With r2SCAN+rVV10, we obtain for one CH4 molecule in densified vitreous SiO2 (at the TS, bottleneck of one cell, ring = 7 Si + 7 O, d(bottleneck center–nearest atom) = 1.84 Å in the unperturbed host, guest–host d_min = 1.82 Å for H···O) (remark: the glass is a bond-switching model) a highest harmonic normal-mode frequency of the gas species with the glass network fixed of 3390 1/cm, a harmonic vibrational frequency of the guest's 2nd highest mode with the glass atoms frozen of 3270 1/cm, a 3rd highest guest harmonic frequency in the frozen-host approximation of 3250 1/cm, a 4th highest harmonic frequency of the guest (host atoms fixed) of 3130 1/cm, a 5th highest harmonic frequency of the guest (host atoms fixed) of 1600 1/cm and a 6th highest harmonic frequency of the guest (host atoms fixed) of 1590 1/cm.

With HSE06 on r2SCAN geometries, we obtain for an In atom (bonded to 5 O; to 6 O without the defect; 2.18 Å from the defect) at an O vacancy (charge +2; the missing O was bonded to 1 In and 2 Ga; nearest metals In at 2.2 Å, Ga at 2.2 Å, Ga at 2.3 Å, In at 3.4 Å and Zn at 3.4 Å) in amorphous In-Ga-Zn oxide (In:Ga:Zn = 2:3:1) (remark: such values missed their lab check, which had only other elements; a learned potential made the glass) a ¹¹⁵In quadrupolar coupling constant C_Q of -200 MHz.

Calculations on a Ga atom (bonded to 4 O; 3.13 Å from the defect) at an O vacancy holding two H (charge 0; as two H on metals; the missing O was bonded to 3 In and 1 Ga; nearest metals Ga at 1.9 Å, In at 2.3 Å, In at 2.4 Å, In at 2.8 Å and In at 3.6 Å) in amorphous InGaZnO4 with a low mass density of 5.53 g cm⁻³ with r²SCAN (remark: not checked against measurements; a learned potential made the glass; includes a lasting rearrangement of the glass; with the core hole its sign may differ) yield an initial-state ΔBE(Ga 1s) vs. the Ga mean in the defect-free film of 0.01 eV and a ΔEB(Ga 1s, initial state) with respect to the same site in the defect-free cell of -0.06 eV.

With RPBE//rev-vdW-DF2, we obtain for CH2CCCHCHCH adsorbed on the Rh(211) surface (remark: the same calculation in rev-vdW-DF2 missed its lab check) an energy of formation from CH4(g) and H2(g) of 7.62 eV.

Calculations on gaseous GeOBr2 (name: dibromooxogermanium) with ωB97X-D3(BJ) yield a ZPE correction of 0.134 eV.

With ωB97X-D3(BJ), we obtain for gaseous WOCl4(OMe2) (name: tetrachloro(dimethyl ether)oxotungsten) a W partial atomic charge (Hirshfeld) of 0.65 e, a Hirshfeld charge of the monatomic O ligand on the W center of -0.23 e, a Hirshfeld charge on each Cl atom of -0.14 e and a Hirshfeld charge on the dimethyl ether ligand of 0.15 e.

Calculations on vacancy-mediated Ag diffusion on the Ti sublattice in α-titanium [P6_3/mmc] (path: the lowest for long-range travel within one plane) with GGA-PBEsol (remark: a rival form or path lies close; this method missed its lab check) yield a migration barrier at a hydrostatic volumetric strain of -1.5% of 0.726 eV, a migration barrier at a hydrostatic volumetric strain of +1.5% of 0.710 eV, an Em at -2% biaxial (001) in-plane strain of 0.760 eV, an Em at +2% biaxial (001) in-plane strain of 0.619 eV, an activation energy for migration in the most favorable orientation, uniaxially stressed along [100] to -1% strain of 0.657 eV and an activation energy for migration in the most favorable orientation, uniaxially stressed along [100] to +1% strain of 0.689 eV.

Calculations on the Si–Re pair (neutral atoms, isolated) (lowest state identified, atoms colliding head-on, vs. initial relative kinetic energy) with scalar-relativistic PBE0 (remark: not checked against measurements; lacks spin-orbit coupling, which matters here) yield a distance of closest approach at 1 eV of 1.715 Å, a distance of closest approach at 3 eV of 1.651 Å, a distance of closest approach at 10 eV of 1.505 Å, a distance of closest approach at 30 eV of 1.300 Å and a distance of closest approach at 100 eV of 1.033 Å.

Calculations on chlorine atom replacing sulfur in a free-standing 1T-SnS2 monolayer with rev-vdW-DF2 yield a stable defect charge q (EF = midgap) of 1 e.

With r²SCAN, we obtain for H at an interstitial site complexed with a substitutional Ge impurity at the Si site in β-silicon nitride [P6_3/m] (charge +1, C1 symmetry, local vibrational mode: the 3rd highest of 4, a bend or wag of H across its bond to N) a mode frequency (harmonic) of 1376 1/cm and a harmonic LVM frequency for ¹⁵N instead of ¹⁴N at one nitrogen located 1.07 Å from the defect hydrogen of 1375 1/cm.

Calculations on MoO2Cl2 adsorbed on a full inhibitor layer of (dimethylamino)trimethylsilane (bound by SiMe3(NMe2) + H* → SiC3H9* + C2H7N; 2.7 per nm²) on amorphous Al2O3 surface with an OH density of 7.2 nm⁻² (1.11 nm² supercell, gas pressure 10 Pa) with transition-state theory on rev-vdW-DF2//r2SCAN+rVV10 (remark: not checked against measurements; one patch of a glass that a learned potential made; the slab has a lower form; with estimated vibrations) yield a lg θeq for molecular adsorption at 400 °C, with no reactions considered of -9.5.

With PBEsol with a finer k-mesh on r2SCAN+rVV10 geometries, we obtain for an orthorhombic (Pca2_1) Hf0.5Zr0.5O2(001) ferroelectric capacitor with W(110) electrodes at zero bias (8 cation planes thick, ordered alloy, bcc W strained to fit the film, abrupt single-domain model, polarization counted from cubic fluorite, with 1/2 O removed for each outermost cation at its top interface, polarized away from the top interface) (remark: not checked against measurements; includes any change in the interface's reconstruction) an uncorrected ΔE_red (stoichiometric → reduced interface, vs. O2 at 0 K) of 4.22 eV per O removed.